magnesium chloride (0001) [P-3m1]/tin dioxide (100) [P42/mnm] interface
functional: r2SCAN+rVV10 with HSE06 band edges
valence offset (film less substrate): 0.0309 eV
conduction offset (film less substrate): 4.18 eV

boron phosphate (100) [I-4] on copper aluminum diselenide (110) [I-42d]
functional: r2SCAN+rVV10
work of separation: 0.272 J/m²
shortest distance across: 1.86 Å
interface dipole: -0.551 eV

Sb2Te(0001) [P-3m1] contact to Ba2ZnBi2(010) [Ibam]
functional: r2SCAN+rVV10 with HSE06 band edges
remark: this method failed a lab check: a barrier's change between two metals on one substrate
electron barrier: 0.408 eV
hole barrier: -0.376 eV

indium phosphide (110) [F-43m]/Ba2ZnO3(001) [C2/c] interface, lattice match 3
functional: r2SCAN+rVV10 with HSE06 band edges
valence offset (film less substrate): 1.46 eV
conduction offset (film less substrate): -1.63 eV

P21/m ZrS3(001) on F-43m ZnS(110)
functional: r2SCAN+rVV10 with HSE06 band edges
valence offset (film less substrate): -0.769 eV
conduction offset (film less substrate): -2.21 eV

P-3m1 Sm2O2S(01-11) on Pm-3m SrTiO3(100)
functional: r2SCAN+rVV10
work of separation: 1.65 J/m²
shortest distance across: 1.96 Å
interface dipole: -0.546 eV

Mo3B2(110) [P4/mbm] contact to hafnium disulfide (0001) [P-3m1]
functional: r2SCAN+rVV10 with HSE06 band edges
remark: this method failed a lab check: a barrier's change between two metals on one substrate
electron barrier: 0.215 eV
hole barrier: 1.63 eV

tin disulfide/WSi2N4 bilayer
functional: r2SCAN+rVV10
binding energy: 16.2 meV/Å²
spacing: 3.34 Å
interface dipole: 0.100 eV

P6/mmm AlB2(0001) on P3121 BeF2(10-10)
functional: r2SCAN+rVV10
remark: this method failed a lab check: work of separation
work of separation: 0.414 J/m²

iridium(110) [Fm-3m] contact to zirconium triselenide (001) [P21/m]
functional: r2SCAN+rVV10 with HSE06 band edges
remark: this method failed a lab check: a barrier's change between two metals on one substrate
electron barrier: -0.0391 eV
hole barrier: 0.986 eV

palladium(111) [Fm-3m] on CuNbO3(021) [C2/m]
functional: r2SCAN+rVV10
remark: this method failed a lab check: work of separation
work of separation: 1.04 J/m²

tantalum(110) [Im-3m] on zinc silicon nitride (010) [Pna21], lattice match 2
functional: r2SCAN+rVV10
shortest distance across: 2.17 Å
interface dipole: 0.888 eV